Simulation summary

[DFT-PBE] ordered Mg0.5Cd0.5Te in R3m, ε_biax = -0.75% in the (0001) plane: hole effective mass (harmonic mean over directions) = 0.262 m_e
[DFT-PBEsol] defect chalcopyrite CdGa2Se4: hole effective mass (harmonic mean over directions) = 0.268 m_e
[DFT (LDA)] Y3BiO4Se2 in Amm2, ε_biax = -0.5% in the (010) plane: hole effective mass (harmonic mean over directions) = 0.556 m_e, E(ε) − E(0) = 0.504 meV per atom, average in-plane stress (tensile positive) = -0.963 GPa
[DFT-PBEsol] YScAlN3 in Imm2, +2.4% uniaxial strain along [001], other dimensions held: hole effective mass (harmonic mean over directions) = 0.386 m_e, E(ε) − E(0) = 7.958 meV per atom, tension-positive uniaxial stress = 9.256 GPa